First-principles data

Formula & Symmetry & Functional & Result \\
\hline
ZnCu2SiS3Te & Cc & PBEsol & mean nearest-neighbour (NN) distance of tellurium for a coordination number of 4 2.508 Å \\
ordered Mg0.5Cd0.5Te0.25S0.75 & Cm & r²SCAN & mean nearest-neighbour (NN) distance of tellurium for a coordination number of 4 2.746 Å; mean nearest-neighbour (NN) distance of sulfur for a coordination number of 4 2.529 Å \\
Sc4SbTe2S2 & C2/m & r²SCAN & mean nearest-neighbour (NN) distance of tellurium for a coordination number of 4 2.904 Å; mean nearest-neighbour (NN) distance of sulfur for a coordination number of 4 2.652 Å \\
ordered Cd0.25Hg0.25Zn0.5Te0.5Se0.5 & Pm & PBEsol & mean nearest-neighbour (NN) distance of tellurium for a coordination number of 4 2.714 Å; mean nearest-neighbour (NN) distance of selenium for a coordination number of 4 2.566 Å \\
ordered CdS0.2Te0.2Se0.6 & Pm & r²SCAN & mean nearest-neighbour (NN) distance of tellurium for a coordination number of 4 2.792 Å; mean nearest-neighbour (NN) distance of selenium for a coordination number of 4 2.660 Å \\
Mg6S4TeSe & P1 & HSE06 & mean nearest-neighbour (NN) distance of tellurium for a coordination number of 4 2.728 Å \\
Pt3PdTe7Se & P1 & r²SCAN & mean nearest-neighbour (NN) distance of tellurium for a coordination number of 4 2.812 Å \\
In3Hg2Ag3Te4Se4 & P2 & r²SCAN & mean nearest-neighbour (NN) distance of tellurium for a coordination number of 4 2.798 Å; mean nearest-neighbour (NN) distance of selenium for a coordination number of 4 2.670 Å \\
FeCd4OTeSe3 & P1 & r²SCAN & mean nearest-neighbour (NN) distance of tellurium for a coordination number of 4 2.769 Å \\
Ag2MgSiTe2S2 & C2 & r²SCAN & mean nearest-neighbour (NN) distance of tellurium for a coordination number of 4 2.736 Å; mean nearest-neighbour (NN) distance of sulfur for a coordination number of 4 2.439 Å \\
Zn7S3Te3Se & Cm & r²SCAN & mean nearest-neighbour (NN) distance of tellurium for a coordination number of 4 2.607 Å; mean nearest-neighbour (NN) distance of selenium for a coordination number of 4 2.453 Å \\
MgCdTeS & Cm & r²SCAN & mean nearest-neighbour (NN) distance of tellurium for a coordination number of 4 2.787 Å; mean nearest-neighbour (NN) distance of sulfur for a coordination number of 4 2.542 Å \\
Cu4Hg2Ge2Te7S & P1 & r²SCAN & mean nearest-neighbour (NN) distance of tellurium for a coordination number of 4 2.656 Å \\
ordered MgTe0.5S0.5 & Cm & HSE06 & mean nearest-neighbour (NN) distance of tellurium for a coordination number of 4 2.748 Å; mean nearest-neighbour (NN) distance of sulfur for a coordination number of 4 2.506 Å \\
ordered Cs0.5K0.5NaTe0.25Se0.75 & Pm & HSE06 & mean nearest-neighbour (NN) distance of tellurium for a coordination number of 4 3.081 Å; mean nearest-neighbour (NN) distance of selenium for a coordination number of 4 2.974 Å \\
HAlTeO5 & C2/c & r²SCAN & mean nearest-neighbour (NN) distance of tellurium for a coordination number of 4 1.813 Å \\
ordered Cd0.4Hg0.6Se0.4Te0.5S0.1 & Pm & PBEsol & mean nearest-neighbour (NN) distance of tellurium for a coordination number of 4 2.795 Å; mean nearest-neighbour (NN) distance of sulfur for a coordination number of 4 2.580 Å \\
ordered La2Te2.75S0.25 & C2 & HSE06 & mean nearest-neighbour (NN) distance of tellurium for a coordination number of 4 3.226 Å; mean nearest-neighbour (NN) distance of sulfur for a coordination number of 4 2.946 Å \\
CoSbTe & P21/c & r²SCAN & mean nearest-neighbour (NN) distance of tellurium for a coordination number of 4 2.643 Å \\
CuCd2GaTe3S & Cm & HSE06 & mean nearest-neighbour (NN) distance of tellurium for a coordination number of 4 2.732 Å; mean nearest-neighbour (NN) distance of sulfur for a coordination number of 4 2.462 Å \\
Zn4Cd2S2TeSe3 & Cm & HSE06 & mean nearest-neighbour (NN) distance of tellurium for a coordination number of 4 2.659 Å; mean nearest-neighbour (NN) distance of selenium for a coordination number of 4 2.507 Å \\
ordered Mg0.25Zn0.75S0.5Te0.5 & Pm & PBEsol & mean nearest-neighbour (NN) distance of tellurium for a coordination number of 4 2.651 Å \\
ordered BeZnTe1.5Se0.5 & Pm & PBEsol & mean nearest-neighbour (NN) distance of tellurium for a coordination number of 4 2.515 Å; mean nearest-neighbour (NN) distance of selenium for a coordination number of 4 2.397 Å \\
Zn6Hg4Cd2Te3Se9 & Fmm2 & r²SCAN & mean nearest-neighbour (NN) distance of tellurium for a coordination number of 4 2.714 Å \\
MgAg2SnTeSe3 & Cm & HSE06 & mean nearest-neighbour (NN) distance of tellurium for a coordination number of 4 2.781 Å; mean nearest-neighbour (NN) distance of selenium for a coordination number of 4 2.626 Å \\
Cd2Zn4STeSe4 & Cm & HSE06 & mean nearest-neighbour (NN) distance of tellurium for a coordination number of 4 2.615 Å; mean nearest-neighbour (NN) distance of selenium for a coordination number of 4 2.544 Å \\
InCdLiTe2Se & P1 & HSE06 & mean nearest-neighbour (NN) distance of tellurium for a coordination number of 4 2.831 Å \\